Simulation summary

When C18H32MnN2O8P2 (space group P-1) is calculated with r2SCAN+rVV10, the modulus of elasticity in shear is 7.9 GPa, the tensile modulus is 20.7 GPa, the lateral contraction ratio ν is 0.32, the density is 1.55 g/cm³, the bulk modulus (K) is 15.6 GPa and the universal anisotropy index A^U is 6.6.

When IrCs2Cl2F4 (space group I4/mmm) is calculated with r2SCAN+rVV10 shifted to the HSE06 gap, the ordinary index no at 589 nm (E ⊥ c) is 1.70 and the refractive index along the c axis at 589 nm is 1.84.

When ReMgAcO6 (space group P312) is calculated with hybrid DFT (HSE06), the computed minimum direct energy gap is 3.39 eV, the computed Eg^SOC is 3.18 eV and the computed smallest direct gap including spin–orbit coupling (SOC) is 3.26 eV.

We ran r2SCAN with spin–orbit coupling on Tl2TaRb5As4 (space group Pnma) and found that its valence-band spin splitting Δv is 0.00 meV, its VB spin-splitting coefficient α is 0.00 eV Å, its spin splitting of the conduction band is 0.00 meV and its CB spin-splitting coefficient α is 0.00 eV Å.

We ran DFT (r2SCAN) on Au3Pt (space group C2/m) and found that its volume per atom is 16.9 A^3/atom.

When ordered Ba1.5Ca0.5Pb (space group Ibam) is calculated with DFT (r2SCAN), the 5p-projected electron count per Ba site in the occupied bands is 6.0, the DOS-weighted average of E − E_VBM over occupied Ba 5p states is -14.42 eV, the 6s-projected electron count per Pb site in the occupied bands is 1.8, the DOS-weighted average of E − E_VBM over occupied Pb 6s states is -7.92 eV, the 6p-projected electron count per Pb site in the occupied bands is 4.4 and the DOS-weighted average of E − E_VBM over occupied Pb 6p states is -1.04 eV.

We ran DFT (r2SCAN) on NbHf2C3 (space group Immm) (remark: metallic, and in good metals electrons carry most of the heat) and found that its B/G ratio is 1.30, its P-wave velocity VP is 6.99 km s⁻¹, its transverse acoustic velocity is 4.31 km s⁻¹, its Debye sound velocity vD is 4.75 km s⁻¹, its Debye temperature θD is 618 K and its minimum lattice contribution to the thermal conductivity is 1.7 W/(m·K).

We ran r2SCAN+U on MgCrTiP3O12 (space group R3c) and found that its B0 is 142 GPa.

When UPtNaS3 (space group Cmcm) is calculated with hybrid DFT (HSE06), the computed minimum direct energy gap is 1.25 eV.

When NaGaS2O8 (space group C2/m) is calculated with DFT (r2SCAN), the hole effective mass mh* at 14° to the [10−1] axis is 1.6 m₀, the hole effective mass along the b axis is 1.6 m₀ and the hole effective mass mh* at 7° to the [101] axis is 12 m₀.

When RuPbCl6 (space group C2/m) is calculated with r2SCAN+rVV10, the ΔEf is -0.97 eV atom⁻¹.

We ran DFT (r2SCAN) on PtScGe (space group P63mc) and found that its average Bader charge of Sc is 1.65 e, its average Bader charge of Pt is -1.50 e and its average Bader charge of Ge is -0.14 e.

When Y2PoS2 (space group P-3m1) is calculated with r2SCAN+rVV10 shifted to the HSE06 gap, the computed absorption onset energy minus bandgap is 0.67 eV, the photon energy hν at the 10 per micron onset of direct absorption is 2.98 eV, the optical absorption coefficient for vertical transitions at a wavelength of 589 nm is 0.00 per μm and the ideal solar cell efficiency for a 0.5 μm thick absorber with direct absorption only is 5.1 %.

When SnLa3Si (space group Cmmm) is calculated with DFT (r2SCAN), the ρλ product along the least favorable axis is 48.3 ×10⁻¹⁶ Ω m².

When LaHfCu10 (space group Pmmm) is calculated with DFT (r2SCAN), the density of states at the Fermi energy including spin-orbit interaction is 0.60 per eV per atom and the SOC-corrected cohesive energy is 4.15 eV atom⁻¹.

We ran r2SCAN+rVV10 shifted to the HSE06 gap on ScAgSrTe3 (space group P21/m) and found that its static refractive index n(0) is 2.97, its electronic part of the relative permittivity (εel) is 8.82, its index of refraction at 589 nm is 3.57, its Δn (long-wavelength limit) is 0.117, its Δn at 589 nm is 0.378 and its photon energy hν at the 1 per micron onset of direct absorption is 1.41 eV.